Simulation summary

ordered In$_{0.5}$Sc$_{0.5}$N in P$\bar{3}$m1, on the lattice of GaScN2 by r2SCAN+rVV10 -> average electron effective mass 0.26 m_0
PbGeBr$_{4}$ in C2/m by r2SCAN+rVV10+SOC -> average electron effective mass 0.40 m_0